Computed values

compound & symmetry & case & method & remark & result \\
\hline
SnGeSb$_{4}$Te$_{8}$ & Pm & two-dimensional crystal, 1 ML & r2SCAN+D3(BJ) & doubtful & ionisation energy 5.31 eV \\
perovskite YRuO$_{3}$(100) surface & - & 8.7 Å thick & vdW-DF-C09 & doubtful: it includes the strain energy of another functional's geometry & E$_{surf}$ 1.96 J/m^2 \\